Simulation summary

With r²SCAN, we obtain for Nb$_{5}$W in C2/m, monoclinic a mean distance between the niobium site and the 8 closest atoms of 2.841 Å.
Calculations on VNbTa$_{10}$ in C2/m, monoclinic with r²SCAN yield a mean distance between the niobium site and the 8 closest atoms of 2.819 Å.